Calculated properties

Br3 I3 Mg2 Pb1 in Pm | TPSS | electron effective mass: 0.87 electron masses
C1 Na2 Se1 Zn2 in P4mm | PW91 | electron effective mass: 0.12 electron masses
Cd2 Hg1 S2 Se1 in P3m1 | RPBE | electron effective mass: 0.06 electron masses
Hf3S5Se in R3 | PBE+D3(BJ) | electron effective mass: 0.53 electron masses